Calculated properties

CuAlS2(110)/BaMg2As2(0001) stack; r2SCAN+rVV10; work per unit area to separate the interface into two free surfaces 0.90 J m⁻²; shortest interatomic distance across the interface 2.36 Å; dipole-induced potential shift at the interface 1.74 eV
Pm-3m PrHg(100) on I-4 ZnIn2Se4(100); r2SCAN+rVV10 (remark: this method failed a lab check: work of separation); work per unit area to separate the interface into two free surfaces 2.22 J m⁻²
Si(100)/ZnP2(001) stack; r2SCAN+rVV10; work per unit area to separate the interface into two free surfaces 1.45 J m⁻²; shortest interatomic distance across the interface 2.30 Å; dipole-induced potential shift at the interface 0.68 eV
Pm-3m MgAg(110) on I41/amd GdVO4(100); r2SCAN+rVV10 (remark: this method failed a lab check: work of separation); work per unit area to separate the interface into two free surfaces 0.80 J m⁻²
TiAl(101) on TiSi2(111) (C49 structure); r2SCAN+rVV10 (remark: this method failed its lab check); reversible work per unit area to separate the interface into two free surfaces 3.22 J m⁻²; work of adhesion (limited to the metal's work of cohesion) 3.22 J m⁻²; contact angle θ 55 deg
Cu2GeTe3(010)/rhombohedral CuAlO2(01-12) stack; r2SCAN+rVV10 (remark: this method failed a lab check: work of separation); work per unit area to separate the interface into two free surfaces 0.66 J m⁻²
Pr(0001)/CrB(111) stack; r2SCAN+rVV10; work per unit area to separate the interface into two free surfaces 3.26 J m⁻²; shortest interatomic distance across the interface 2.54 Å; contact potential V_c -1.80 eV
Fm-3m Cu(110) on P213 CoSi(110); r2SCAN+rVV10; work per unit area to separate the interface into two free surfaces 3.26 J m⁻²; shortest interatomic distance across the interface 2.29 Å; contact potential V_c -0.56 eV